First-principles data

near-interfacial V_O in an amorphous HfO<sub>2</sub>/In<sub>2</sub>O<sub>3</sub> bilayer, both layers amorphous, in the amorphous HfO<sub>2</sub>, 1.0 Å away from interface 1 by TASK (remark: one site in one model; shallow levels aren't counted; a lower structure may be missing) → equilibrium charge state over the entire bandgap of amorphous In<sub>2</sub>O<sub>3</sub> 2 e